Calculated properties

According to r2SCAN+rVV10, a surface In atom (bonded to 3 P, and to S of the adsorbate; 0.5 Å below the adsorbate-free surface's top heavy atom) beside intact adsorbed H2S on clean InP(110) (surface coverage 0.68 nm⁻²) has an In–P bond length of 2.54 Å and a surface–adsorbate In–S bond length of 2.74 Å.